Relaxed structures from a DFT study of an As vacancy near the interface of Al2O3 on cation-terminated In0.5Ga0.5As(001)

They can include metastable forms and reference structures, such as a clean host or a free molecule. Learned potentials proposed many of the starting structures, and made any amorphous part.

A periodic cell (Al58As47Ga28H2In28O98, charge -4, net moment 1 μB), relaxed in r2SCAN:
261
Lattice="11.849 0 0 0 11.7451 0 0.4268 0.5867 31.418" pbc="T T T"
In 6.628 5.53 0.028
In 0.456 0.132 0.079
Ga 9.159 3.149 0.084
O 7.926 10.638 0.121
Ga 2.686 3.428 0.349
In 11.406 6.645 0.323
In 6.177 0.099 0.463
Ga 2.921 9.205 0.887
Ga 8.977 9.304 0.922
As 4.277 4.961 1.571
As 7.641 1.906 1.655
As 10.238 4.751 1.693
As 1.658 1.724 1.84
As 7.473 7.584 1.786
As 1.504 7.564 1.883
As 10.54 10.854 1.911
As 4.43 10.695 2.013
In 5.88 3.436 3.026
In 0.052 3.293 3.176
Ga 8.997 0.453 3.251
Ga 3.007 6.148 3.29
Ga 8.85 6.192 3.258
Ga 3.007 0.427 3.414
In 6.012 9.065 3.365
In 0.075 9.228 3.383
As 4.469 1.908 4.703
As 1.628 4.721 4.735
As 7.514 4.715 4.704
As 10.301 7.652 4.708
As 7.63 10.657 4.687
As 10.301 1.913 4.75
As 4.317 7.674 4.778
As 1.696 10.651 4.854
In 6.026 0.372 6.174
In 11.9 0.428 6.25
Ga 3.047 3.305 6.188
Ga 8.93 3.329 6.231
In 5.994 6.231 6.225
In 11.918 6.229 6.226
Ga 8.964 9.166 6.168
Ga 3.025 9.149 6.294
As 10.315 10.621 7.649
As 7.602 1.825 7.686
As 1.663 1.926 7.692
As 4.408 4.732 7.673
As 10.315 4.778 7.705
As 1.659 7.677 7.728
As 7.639 7.704 7.658
As 4.424 10.655 7.658
Ga 3.022 0.392 9.083
Ga 8.979 0.351 9.145
In 6.024 9.164 9.118
In 6.024 3.298 9.18
Ga 3.056 6.167 9.168
Ga 9.047 6.296 9.214
In 11.839 9.127 9.19
In 11.954 3.412 9.267
As 4.456 7.654 10.545
As 1.663 10.665 10.489
As 4.409 1.79 10.585
As 10.348 1.82 10.619
As 7.654 4.775 10.612
As 7.622 10.603 10.599
As 1.642 4.944 10.787
As 10.507 7.552 10.797
Ga 2.746 8.907 11.904
Ga 3.026 3.295 11.987
Ga 9 9.063 12.005
In 5.988 0.29 12.08
In 11.931 0.291 12.065
Ga 9.076 3.371 12.116
In 6.026 6.205 12.088
In 0.976 6.953 12.725
As 4.263 10.414 13.27
As 10.566 4.902 13.43
As 1.655 1.848 13.487
As 7.645 1.838 13.467
As 4.412 4.672 13.501
As 10.316 10.504 13.511
As 7.66 7.625 13.594
Ga 3.016 11.945 14.7
Ga 2.799 6.105 14.79
In 5.895 9.124 14.841
Ga 8.974 0.304 14.888
In 11.807 8.741 14.876
In 5.956 3.172 14.987
In 11.855 3.274 15.029
Ga 9.049 6.013 15.015
As 1.51 10.585 16.1
As 4.468 1.422 16.285
As 4.388 7.503 16.276
As 7.431 10.723 16.274
As 10.357 1.599 16.48
As 7.618 4.525 16.511
As 1.768 4.62 16.489
As 10.328 7.4 16.702
Ga 2.845 9.017 17.341
Ga 8.722 9.073 17.476
Ga 3.065 2.849 17.607
In 6.339 6.446 17.716
In 0.422 0.436 17.953
Ga 8.859 2.83 17.965
In 6.083 0.382 18.202
In 0.453 6.128 18.206
O 1.531 7.928 18.16
O 7.328 8.138 18.377
O 1.647 2.041 18.607
O 7.856 1.474 18.907
O 4.35 3.283 18.936
H 9.614 3.687 19.025
O 2.78 9.999 19.057
O 8.736 10.121 19.132
O 3.414 5.987 19.506
O 4.35 0.662 19.59
Al 1.359 8.928 19.568
Al 7.198 9.265 19.738
O 5.696 10.178 19.697
O 0.759 4.597 19.751
Al 4.621 4.801 19.751
O 6.104 5.798 19.767
O 11.51 9.299 19.835
O 11.67 11.721 19.926
Al 1.182 2.926 20.047
Al 10.204 10.602 20.094
Al 4.03 10.745 20.099
Al 4.399 2.213 20.541
O 11.837 6.951 20.505
Al 8.047 1.444 20.71
O 11.502 2.466 20.812
O 6.306 2.17 20.888
O 2.306 8.299 20.942
Al 3.144 6.792 20.973
O 9.609 0.469 21.101
O 2.628 2.908 21.084
Al 0.515 5.491 21.222
O 7.237 8.181 21.189
Al 6.236 6.682 21.321
Al 11.042 8.323 21.339
O 4.796 4 21.357
O 9.632 9.542 21.434
O 8.602 3.068 21.488
Al 11.465 0.795 21.577
O 3.211 10.601 21.787
Al 10.336 3.255 21.922
Al 6.742 3.662 21.879
O 7.383 11.892 21.896
O 2.178 5.642 21.987
O 4.596 6.915 21.977
O 4.34 1.186 22.156
O 11.013 4.879 22.21
O 6.974 5.413 22.331
O 1.28 0.895 22.367
Al 3.122 4.056 22.415
O 9.927 7.372 22.471
Al 8.524 8.533 22.486
O 0.374 9.032 22.528
Al 2.189 9.229 22.456
Al 6.026 1.068 22.566
Al 9.021 11.452 22.773
Al 2.911 12.096 22.79
O 10.904 11.424 23.022
O 11.051 2.317 23.252
O 6.561 2.674 23.335
Al 10.342 5.997 23.459
O 1.652 3.721 23.598
O 2.915 8.08 23.629
O 4.204 4.733 23.682
O 8.575 9.937 23.67
Al 1.069 2.036 23.765
Al 3.842 6.538 23.774
O 7.636 7.654 23.827
Al 11.843 10.207 23.817
O 8.877 1.132 23.921
Al 7.35 5.946 24.006
O 1.823 10.308 24.073
O 9.011 5.133 24.197
O 2.839 1.271 24.333
O 6.208 12.174 24.34
O 11.798 6.325 24.436
Al 7.371 1.743 24.566
Al 1.233 5.071 24.725
O 5.288 6.778 24.747
Al 10.359 1.636 24.869
Al 8.2 8.903 25.094
Al 2.433 8.956 25.094
O 12.137 1.39 25.206
Al 5.081 4.674 25.238
O 6.851 4.77 25.221
O 11.054 9.522 25.233
O 2.675 5.908 25.252
O 6.372 9.51 25.375
O 9.511 7.527 25.546
Al 8.594 4.102 25.672
Al 11.44 7.735 25.703
O 10.29 3.316 25.758
Al 6.101 11.197 25.819
Al 3.736 1.456 25.858
O 4.672 3.024 25.943
Al 5.416 8.128 25.904
O 7.874 2.485 26.029
O 1.278 8.282 26.208
O 3.753 8.741 26.219
O 9.79 12.19 26.232
O 1.077 4.269 26.303
O 4.601 11.783 26.498
O 8.614 9.664 26.686
Al 10.316 10.465 26.701
Al 0.785 1.009 26.823
O 4.584 5.345 26.92
Al 2.661 5.083 27.028
O 2.436 1.471 27.098
Al 11.458 3.633 27.085
Al 9.417 6.629 27.059
O 11.182 6.551 27.066
O 6.608 7.447 27.07
O 12.136 11.136 27.06
O 8.791 5.006 27.201
O 6.979 12.014 27.166
Al 8.508 1.21 27.323
Al 2.628 8.074 27.61
Al 4.918 3.635 27.725
O 11.593 2.03 27.837
O 1.942 6.427 27.986
Al 7.636 8.809 28.038
O 3.16 3.781 28.193
Al 5.663 6.306 28.151
O 10.836 9.432 28.22
Al 5.456 12.053 28.345
O 4.957 2.052 28.44
O 8.909 2.592 28.449
O 6.358 4.563 28.434
O 4.191 7.539 28.407
O 6.046 9.69 28.421
Al 12.132 6.185 28.485
O 8.889 7.449 28.456
Al 12.227 10.399 28.635
Al 3.123 1.927 28.743
Al 8.12 4.151 28.662
O 11.792 4.462 28.677
O 1.977 9.501 28.695
O 9.275 11.991 28.779
O 3.747 11.863 29.11
Al 10.573 1.403 29.199
Al 5.212 8.536 29.45
Al 9.993 8.463 29.482
O 8.428 9.483 29.514
O 6.226 7.102 29.73
O 11.451 7.185 29.7
O 11.768 11.761 29.711
Al 3.044 10.458 29.77
Al 8.115 11.148 29.797
O 6.557 12.011 29.815
O 1.761 2.105 29.887
Al 0.689 3.512 30.027
O 8.596 4.687 30.262
O 10.952 2.633 30.557
O 4.189 9.364 30.595
H 4.12 3.329 30.769
O 1.501 4.665 31.047
O 10.437 8.836 31.196
O 2.158 10.807 31.238

A periodic cell (Al58As47Ga28H2In28O98, charge -3), relaxed in r2SCAN:
261
Lattice="11.849 0 0 0 11.7451 0 0.4268 0.5867 31.418" pbc="T T T"
In 6.543 5.634 0.033
In 0.481 0.107 0.092
Ga 9.104 3.129 0.088
O 7.894 10.596 0.128
Ga 2.691 3.299 0.249
In 11.434 6.608 0.272
In 6.147 0.062 0.463
Ga 2.93 9.17 0.874
Ga 8.987 9.273 0.858
As 4.414 4.724 1.505
As 7.677 1.805 1.648
As 10.282 4.694 1.647
As 1.713 1.663 1.833
As 1.574 7.45 1.808
As 7.559 7.461 1.753
As 10.575 10.758 1.889
As 4.455 10.616 2.015
In 0.076 3.209 3.142
In 5.957 3.258 3.09
Ga 9.051 0.353 3.231
Ga 3.131 6.064 3.186
Ga 8.917 6.058 3.251
In 6.031 8.951 3.315
In 0.117 9.088 3.327
Ga 3.038 0.332 3.411
As 1.732 4.621 4.625
As 7.682 10.525 4.622
As 4.507 1.774 4.714
As 10.347 1.809 4.712
As 7.56 4.61 4.69
As 10.344 7.538 4.67
As 4.365 7.554 4.723
As 1.726 10.515 4.788
In 0.138 6.096 6.148
Ga 9.009 9.047 6.14
In 6.078 0.218 6.157
In 11.926 0.27 6.184
Ga 3.085 3.198 6.165
Ga 8.963 3.199 6.198
In 6.011 6.107 6.196
Ga 3.061 9.039 6.245
As 1.718 1.727 7.596
As 7.641 1.698 7.645
As 4.428 4.633 7.648
As 10.373 4.638 7.615
As 7.641 7.599 7.593
As 4.472 10.502 7.623
As 10.355 10.498 7.623
As 1.685 7.569 7.658
Ga 3.076 0.238 9.065
Ga 9.008 0.221 9.126
In 6.042 3.17 9.144
In 11.958 3.153 9.125
Ga 3.06 6.094 9.129
Ga 9.021 6.132 9.083
In 6.056 9.033 9.13
In 11.919 9.025 9.165
As 4.449 1.656 10.54
As 7.68 4.662 10.541
As 4.487 7.52 10.539
As 1.713 10.533 10.521
As 10.384 1.661 10.594
As 1.699 4.617 10.553
As 10.368 7.499 10.62
As 7.657 10.497 10.581
Ga 3.074 8.995 11.948
Ga 3.143 3.193 12.003
Ga 9.032 3.199 12.045
In 6.1 0.272 12.065
In 6.024 6.006 12.106
Ga 8.98 8.984 12.072
In 11.971 11.922 12.116
In 0.19 6.067 12.182
As 4.432 10.489 13.333
Ga 1.554 7.847 13.44
As 1.669 1.799 13.465
As 7.647 1.804 13.503
As 4.252 4.743 13.514
As 10.364 10.395 13.55
As 10.359 4.605 13.585
As 7.593 7.556 13.562
Ga 3.052 11.954 14.729
In 5.884 3.248 14.908
Ga 9.008 12.003 14.894
In 5.902 9.066 14.963
Ga 9.013 6.113 15.087
In 11.951 3.19 15.179
In 11.798 8.815 15.223
As 2.162 4.594 16.081
As 1.562 10.682 16.218
As 4.534 1.406 16.285
As 4.27 7.492 16.279
As 7.464 10.716 16.288
As 10.354 1.548 16.53
As 7.556 4.556 16.496
As 10.336 7.341 16.817
Ga 3.078 2.835 17.542
Ga 2.893 9.09 17.472
Ga 8.747 9.055 17.479
In 6.276 6.544 17.658
Ga 8.816 2.85 17.939
In 0.48 0.465 18.029
In 1.51 5.852 18.144
In 6.082 0.355 18.215
O 1.535 7.907 18.189
O 7.336 8.159 18.396
O 1.645 2.13 18.619
O 7.826 1.492 18.908
O 4.312 3.332 18.93
H 9.571 3.689 19.01
O 2.678 10.015 19.15
O 8.709 10.157 19.155
O 3.323 6.002 19.529
O 4.326 0.695 19.611
Al 4.613 4.837 19.741
O 6.027 5.902 19.745
Al 1.216 8.744 19.68
Al 7.173 9.308 19.721
O 5.658 10.216 19.681
O 0.801 4.681 19.789
O 11.402 9.336 19.834
O 11.663 11.762 19.968
Al 1.188 2.989 20.073
Al 10.166 10.672 20.095
Al 3.973 10.775 20.112
Al 4.388 2.256 20.532
Al 8.037 1.499 20.706
O 12.044 7.183 20.681
O 11.507 2.536 20.831
O 6.298 2.229 20.89
Al 3.16 6.844 21.036
O 2.406 8.374 20.992
O 9.604 0.556 21.111
O 2.629 2.953 21.107
Al 0.527 5.61 21.233
O 7.225 8.248 21.2
Al 6.242 6.737 21.311
O 4.791 4.07 21.351
Al 11.018 8.455 21.41
O 8.592 3.133 21.487
O 9.604 9.698 21.522
Al 11.453 0.853 21.582
O 3.225 10.688 21.841
Al 10.326 3.332 21.916
Al 6.748 3.713 21.876
O 7.373 11.946 21.899
O 2.203 5.689 22.031
O 4.615 6.945 22.002
O 4.335 1.285 22.177
O 10.991 4.979 22.165
O 6.99 5.467 22.318
O 1.261 0.96 22.392
Al 3.127 4.093 22.431
O 9.9 7.466 22.477
Al 8.481 8.62 22.505
O 0.389 9.187 22.532
Al 2.212 9.313 22.485
Al 6.02 1.129 22.564
Al 2.91 0.447 22.796
Al 9.018 11.485 22.764
O 10.893 11.532 23.078
O 11.028 2.432 23.283
O 6.559 2.735 23.34
Al 10.327 6.067 23.44
O 1.637 3.779 23.608
O 4.199 4.769 23.7
O 2.912 8.137 23.659
O 8.531 10.004 23.713
Al 1.036 2.108 23.774
Al 3.817 6.576 23.791
O 7.611 7.706 23.844
O 8.86 1.176 23.93
Al 11.861 10.319 23.851
Al 7.358 5.989 23.996
O 1.828 10.374 24.139
O 9.017 5.194 24.218
O 6.187 0.491 24.355
O 2.823 1.339 24.352
O 11.78 6.391 24.425
Al 7.362 1.797 24.566
Al 1.203 5.125 24.721
O 5.259 6.815 24.771
Al 10.333 1.683 24.867
Al 2.421 9.005 25.122
Al 8.177 8.956 25.109
O 12.113 1.456 25.221
Al 5.081 4.723 25.241
O 6.849 4.83 25.227
O 11.045 9.582 25.235
O 2.647 5.951 25.259
O 6.354 9.56 25.406
O 9.49 7.592 25.562
Al 8.569 4.153 25.7
Al 11.42 7.792 25.699
O 10.252 3.359 25.801
Al 6.1 11.256 25.828
Al 3.729 1.501 25.863
Al 5.401 8.171 25.905
O 7.844 2.536 26.041
O 4.663 3.07 25.96
O 1.259 8.322 26.231
O 9.77 0.509 26.268
O 1.047 4.315 26.306
O 3.74 8.773 26.253
O 4.601 11.836 26.526
O 8.602 9.714 26.704
Al 10.297 10.519 26.69
Al 0.776 1.053 26.821
O 4.552 5.383 26.92
Al 2.64 5.114 27.01
O 11.158 6.571 27.043
O 2.426 1.505 27.11
Al 11.441 3.66 27.091
Al 9.394 6.664 27.053
O 6.579 7.489 27.095
O 12.126 11.183 27.063
O 8.733 5.059 27.246
O 6.974 12.06 27.197
Al 8.48 1.3 27.354
Al 2.618 8.097 27.614
Al 4.878 3.678 27.728
O 11.581 2.06 27.865
O 1.937 6.452 27.987
Al 7.638 8.85 28.037
Al 5.611 6.347 28.144
O 3.122 3.816 28.2
O 10.838 9.456 28.201
Al 5.444 12.114 28.344
Al 12.123 6.203 28.442
O 4.176 7.563 28.438
O 6.065 9.722 28.448
O 4.938 2.102 28.458
O 8.768 2.681 28.516
O 6.278 4.631 28.482
O 8.876 7.472 28.466
Al 0.388 10.407 28.611
Al 8.02 4.237 28.716
O 11.766 4.492 28.687
O 1.981 9.525 28.701
Al 3.105 1.959 28.75
O 9.268 12.068 28.82
O 3.736 11.904 29.133
Al 10.629 1.372 29.234
Al 5.212 8.574 29.444
Al 10.005 8.482 29.455
O 8.455 9.519 29.509
O 11.448 7.188 29.668
O 11.787 11.748 29.727
O 6.211 7.128 29.754
Al 3.047 10.484 29.772
Al 8.101 11.178 29.789
O 6.542 12.039 29.825
O 1.733 2.117 29.898
Al 0.661 3.528 30.018
O 8.347 4.76 30.424
O 10.913 2.661 30.552
O 4.202 9.393 30.592
H 4.129 3.22 30.674
O 1.521 4.639 31.056
O 10.466 8.815 31.17
O 2.164 10.786 31.256

A periodic cell (Al58As47Ga28H2In28O98, charge -2, net moment 1 μB), relaxed in r2SCAN:
261
Lattice="11.849 0 0 0 11.7451 0 0.4268 0.5867 31.418" pbc="T T T"
In 6.545 5.635 0.028
In 0.483 0.113 0.078
Ga 9.109 3.134 0.091
O 7.9 10.601 0.127
Ga 2.687 3.31 0.246
In 11.445 6.612 0.272
In 6.155 0.068 0.461
Ga 2.935 9.178 0.87
Ga 8.995 9.279 0.853
As 4.414 4.736 1.512
As 7.679 1.814 1.655
As 10.284 4.705 1.652
As 7.562 7.469 1.749
As 1.713 1.67 1.83
As 1.577 7.466 1.82
As 10.578 10.772 1.887
As 4.457 10.629 2.015
In 0.082 3.221 3.136
In 5.96 3.273 3.09
Ga 9.057 0.365 3.231
Ga 3.139 6.081 3.189
Ga 8.92 6.072 3.249
In 6.037 8.964 3.305
In 0.122 9.113 3.327
Ga 3.042 0.351 3.408
As 1.735 4.637 4.628
As 7.687 10.537 4.625
As 4.506 1.795 4.72
As 10.351 1.829 4.716
As 7.562 4.628 4.697
As 4.374 7.577 4.731
As 10.347 7.558 4.669
As 1.726 10.546 4.797
In 6.085 0.239 6.146
In 0.143 6.117 6.136
Ga 9.017 9.064 6.137
In 0.083 0.306 6.193
Ga 3.087 3.224 6.167
Ga 8.967 3.219 6.197
In 6.016 6.127 6.2
Ga 3.068 9.068 6.239
As 7.643 1.718 7.646
As 1.718 1.77 7.623
As 10.382 4.663 7.617
As 7.655 7.616 7.605
As 4.476 10.535 7.623
As 10.361 10.521 7.625
As 4.424 4.662 7.662
As 1.689 7.593 7.651
Ga 9.014 0.246 9.117
Ga 3.089 0.274 9.065
In 6.045 3.193 9.136
In 11.963 3.208 9.149
Ga 3.062 6.14 9.13
Ga 9.028 6.14 9.085
In 6.066 9.065 9.113
In 11.937 9.054 9.148
As 7.681 4.679 10.547
As 4.509 7.548 10.536
As 1.725 10.558 10.518
As 4.444 1.702 10.551
As 10.389 1.688 10.592
As 1.701 4.694 10.607
As 10.371 7.546 10.621
As 7.655 10.528 10.575
Ga 3.137 9.061 11.923
Ga 3.141 3.224 12.029
Ga 9.023 3.203 12.038
In 6.106 0.307 12.052
In 6.026 6.021 12.106
Ga 8.952 9.002 12.062
In 11.988 11.958 12.097
In 11.915 6.053 12.216
As 4.464 10.518 13.342
Ga 1.627 7.852 13.395
As 1.67 1.814 13.475
As 7.649 1.819 13.515
As 4.263 4.768 13.533
As 10.351 10.429 13.503
As 10.325 4.576 13.641
As 7.59 7.567 13.565
Ga 3.054 11.961 14.722
In 5.873 3.247 14.931
Ga 9.009 12.011 14.91
In 5.907 9.072 14.976
Ga 8.973 6.11 15.101
In 11.966 3.182 15.216
In 11.681 8.845 15.187
As 2.178 4.579 16.088
As 1.571 10.621 16.168
As 4.533 1.386 16.293
As 4.273 7.489 16.273
As 7.464 10.724 16.292
As 10.366 1.533 16.543
As 7.548 4.546 16.517
As 10.33 7.324 16.808
Ga 2.89 9.062 17.484
Ga 8.743 9.06 17.483
Ga 3.08 2.812 17.554
In 6.267 6.534 17.671
In 0.487 0.412 18.032
Ga 8.822 2.832 17.958
In 6.079 0.343 18.241
In 1.537 5.827 18.158
O 1.525 7.885 18.181
O 7.34 8.148 18.389
O 1.639 2.093 18.61
O 7.826 1.482 18.913
O 4.312 3.318 18.931
H 9.582 3.683 19.014
O 2.67 10.012 19.128
O 8.701 10.151 19.15
O 3.328 5.993 19.527
O 4.324 0.684 19.607
Al 4.613 4.821 19.749
O 6.025 5.891 19.745
Al 1.184 8.694 19.684
Al 7.17 9.295 19.724
O 5.655 10.207 19.665
O 0.8 4.66 19.782
O 11.384 9.319 19.819
O 11.661 11.745 19.966
Al 1.185 2.964 20.069
Al 10.157 10.663 20.1
Al 3.964 10.763 20.107
Al 4.386 2.241 20.543
Al 8.033 1.489 20.717
O 12.041 7.171 20.662
O 11.5 2.522 20.822
O 6.294 2.219 20.892
Al 3.159 6.832 21.04
O 2.404 8.362 20.974
O 9.599 0.54 21.108
O 2.627 2.938 21.1
Al 0.521 5.596 21.226
O 7.219 8.236 21.196
Al 6.24 6.724 21.317
O 4.785 4.056 21.355
Al 11.004 8.441 21.406
O 8.589 3.122 21.489
O 9.595 9.679 21.513
Al 11.449 0.845 21.59
O 3.22 10.672 21.826
Al 10.325 3.321 21.916
Al 6.747 3.701 21.886
O 7.368 11.935 21.901
O 2.195 5.674 22.019
O 4.613 6.931 22
O 4.332 1.263 22.178
O 10.986 4.97 22.16
O 6.983 5.456 22.323
O 1.26 0.948 22.389
Al 3.119 4.081 22.433
O 9.896 7.45 22.469
Al 8.478 8.608 22.507
O 0.385 9.172 22.517
Al 2.209 9.298 22.473
Al 6.016 1.113 22.577
Al 9.014 11.478 22.771
Al 2.905 12.168 22.801
O 10.889 11.515 23.07
O 11.029 2.411 23.273
O 6.553 2.722 23.346
Al 10.319 6.057 23.442
O 1.634 3.769 23.606
O 2.91 8.122 23.646
O 4.196 4.756 23.701
O 8.535 9.995 23.711
Al 1.04 2.095 23.774
Al 3.822 6.565 23.8
O 7.613 7.7 23.842
Al 11.86 10.304 23.842
O 8.858 1.172 23.929
Al 7.337 5.989 24.008
O 1.831 10.362 24.12
O 9.006 5.191 24.218
O 6.188 0.479 24.361
O 2.821 1.324 24.352
O 11.777 6.382 24.42
Al 7.36 1.788 24.576
Al 1.203 5.12 24.719
O 5.277 6.81 24.758
Al 10.332 1.679 24.869
Al 8.181 8.949 25.111
Al 2.424 8.994 25.111
O 12.112 1.45 25.22
Al 5.08 4.688 25.24
O 6.845 4.812 25.23
O 11.047 9.575 25.23
O 2.648 5.948 25.254
O 6.36 9.553 25.406
O 9.491 7.585 25.56
Al 8.569 4.148 25.698
Al 11.421 7.786 25.697
O 10.255 3.357 25.793
Al 6.099 11.245 25.836
Al 3.724 1.484 25.866
Al 5.407 8.163 25.9
O 7.848 2.529 26.047
O 4.664 3.049 25.963
O 1.262 8.317 26.223
O 3.744 8.762 26.24
O 9.769 0.503 26.265
O 1.05 4.311 26.303
O 4.598 11.823 26.532
O 8.605 9.708 26.705
Al 10.3 10.514 26.69
Al 0.77 1.05 26.822
O 4.555 5.371 26.912
Al 2.641 5.109 27.009
O 11.16 6.568 27.042
O 2.422 1.497 27.112
Al 11.441 3.66 27.087
Al 9.395 6.658 27.053
O 6.585 7.481 27.091
O 12.123 11.179 27.06
O 8.738 5.052 27.246
O 6.972 12.056 27.2
Al 8.482 1.29 27.355
Al 2.619 8.094 27.607
Al 4.879 3.67 27.731
O 11.579 2.062 27.864
O 1.938 6.449 27.983
Al 7.642 8.843 28.039
Al 5.615 6.338 28.137
O 3.123 3.812 28.2
O 10.839 9.453 28.203
Al 5.442 12.109 28.348
Al 12.125 6.203 28.441
O 4.18 7.559 28.428
O 6.069 9.715 28.449
O 4.937 2.097 28.466
O 8.791 2.673 28.522
O 6.284 4.622 28.479
O 8.88 7.466 28.468
Al 12.234 10.409 28.612
Al 3.104 1.954 28.75
Al 8.028 4.228 28.715
O 11.767 4.492 28.684
O 1.979 9.523 28.697
O 9.264 12.058 28.816
O 3.734 11.9 29.136
Al 10.611 1.385 29.229
Al 5.212 8.568 29.44
Al 10.009 8.478 29.456
O 8.455 9.509 29.517
O 11.451 7.185 29.672
O 11.782 11.757 29.723
O 6.209 7.121 29.751
Al 3.045 10.477 29.768
Al 8.1 11.169 29.787
O 6.541 12.033 29.829
O 1.738 2.123 29.905
Al 0.661 3.532 30.016
O 8.349 4.756 30.426
O 10.913 2.667 30.556
O 4.2 9.387 30.591
H 4.138 3.246 30.678
O 1.515 4.646 31.058
O 10.475 8.818 31.172
O 2.163 10.786 31.254
